Computed values

Calculations on a freestanding (001)-oriented ZrO2 thin film 6 cation layers thick, cut from the ferroelectric orthorhombic Pca2_1 phase (1 by 2 cell, polar axis c, positive face takes up 1 OH⁻ and negative face an equal number of H⁺ per 53 Å² cell) with one-shot HSE06 on r²SCAN+rVV10 orbitals and geometries (remark: not checked against measurements; includes the effect of the field from its faces' net charge) yield a surface excess energy per unit area relative to the parent crystal and gaseous H2O at 0 K, averaged over both sides of 1.339 J m⁻² and a total energy referenced to the bulk monoclinic (P21/c) crystal and isolated H2O molecules at T = 0 K of 434.1 meV per cation.

Calculations on a free-standing (-101) slab of monoclinic (P21/c) HfO2 with 4 cation layers (unpassivated) with LDA on r²SCAN+rVV10 geometries (remark: not checked against measurements; the film left that phase as it relaxed, and what it became depends on the search) yield a surface excess energy per unit area relative to the parent crystal, averaged over both sides of 1.562 J m⁻², a relative energy with the bulk monoclinic (P21/c) phase set to zero of 845.4 meV per cation and a magnitude of the vacuum potential step across the slab of 0.00 eV.

Calculations on a free-standing (111) film of 2 cation layers cut from polar orthorhombic (Pca21) Hf0.5Zr0.5O2 (polar axis c, Hf and Zr in alternate planes, with 4 H2O taken up on each face per 45 Å² cell) with PBEsol on r²SCAN+rVV10 geometries (remark: not checked against measurements; includes the effect of the field from its faces' net charge) yield a surface excess energy per unit area relative to the parent crystal and gaseous H2O at 0 K, averaged over both sides of -0.362 J m⁻² and a total energy referenced to the bulk monoclinic (P21/c) crystal and isolated H2O molecules at T = 0 K of -200.8 meV per cation.